{"formula": "Ru(0001) (clean)", "case": "loss peak (mostly the antisymmetric C-H stretch of CH3 bonded to N) in the infrared difference spectrum (after less before, reacting groups only, field normal to the surface, 20 cm-1 line width) of the step NMe2* + H* → HNMe2 (earlier: HNMe2 dissociates at a bond to H), simulation cell of 1.0 nm²", "xc": "r2SCAN+rVV10", "remark": "not checked against measurements; the product may have lower forms", "loss of infrared intensity per cell, expressed as that of a single line of equal height [km/mol]": 1.4}
{"formula": "β-Si3N4(0001) with 6.0 NH2/nm² and 6.0 NH/nm²", "case": "loss peak (mostly the bend of NH bonded to two Si) in the infrared difference spectrum (after less before, reacting groups only, field normal to the surface, 20 cm-1 line width) of the step N-H* + Hf(NEtMe)4 → N-Hf(NEtMe)3* + HNEtMe, simulation cell of 1.5 nm²", "xc": "r2SCAN+rVV10", "remark": "not checked against measurements; the product may have lower forms", "loss of infrared intensity per cell, expressed as that of a single line of equal height [km/mol]": 12}
{"formula": "otherwise H-saturated Si(110) surface", "case": "loss peak (mostly the Si-H stretch of SiH bonded to three Si; the lower in wavenumber of 2 such) in the infrared difference spectrum (after less before, reacting groups only, field normal to the surface, 20 cm-1 line width) of the step SiHCl3(g) → SiHCl2* + Cl* (at two bonded surface atoms (bare Si and bare Si)), simulation cell of 1.3 nm²", "xc": "r2SCAN+rVV10", "remark": "not checked against measurements; this method's intensities are noisy on Si and Ge, and weak ones by twofold or more; the product may have lower forms", "loss of infrared intensity per cell, expressed as that of a single line of equal height [km/mol]": 10}
{"formula": "amorphous SiO2 with 4.1 OH/nm²", "case": "loss peak (mostly the bend of OH bonded to Si) in the infrared difference spectrum (after less before, reacting groups only, field normal to the surface, 20 cm-1 line width) of the step O-H* + Si(nPr)(OMe)3 → O-Si(nPr)(OMe)2* + MeOH, simulation cell of 1.5 nm²", "xc": "r2SCAN+rVV10", "remark": "not checked against measurements; one small patch, and a learned potential made the glass; the product may have lower forms", "loss of infrared intensity per cell, expressed as that of a single line of equal height [km/mol]": 5.7}
{"formula": "otherwise H-saturated Ge(110) surface", "case": "loss peak (mostly the Ge-H stretch of GeH bonded to three Ge; the lower in wavenumber of 2 such) in the infrared difference spectrum (after less before, reacting groups only, field normal to the surface, 20 cm-1 line width) of the step H2S(g) → SH* + H* (at two bonded surface atoms (bare Ge and bare Ge)), simulation cell of 1.4 nm²", "xc": "r2SCAN+rVV10", "remark": "not checked against measurements; this method's intensities are noisy on Si and Ge, and weak ones by twofold or more; the product may have lower forms", "loss of infrared intensity per cell, expressed as that of a single line of equal height [km/mol]": 15}
{"formula": "OH-covered monoclinic HfO2(-111) (2.3 terminal OH nm⁻², 2.3 bridging OH nm⁻²)", "case": "loss peak (mostly the O-H stretch of OH bonded to Hf) in the infrared difference spectrum (after less before, reacting groups only, field normal to the surface, 20 cm-1 line width) of the step O-H* + ZnEt2 → O-ZnEt* + C2H6, simulation cell of 1.3 nm²", "xc": "r2SCAN+rVV10", "remark": "not checked against measurements; the product may have lower forms", "loss of infrared intensity per cell, expressed as that of a single line of equal height [km/mol]": 13}
{"formula": "NH2/H-terminated AlN(10-10) (one NH2 on each surface Al, one H on each surface N)", "case": "loss peak (mostly the N-H stretch of weakly hydrogen-bonded NH bonded to three Al) in the infrared difference spectrum (after less before, reacting groups only, field normal to the surface, 20 cm-1 line width) of the step N-H* + HfCl4 → N-HfCl3* + HCl, simulation cell of 0.9 nm²", "xc": "r2SCAN+rVV10", "remark": "not checked against measurements; noisy force constants; the product may have lower forms", "loss of infrared intensity per cell, expressed as that of a single line of equal height [km/mol]": 33}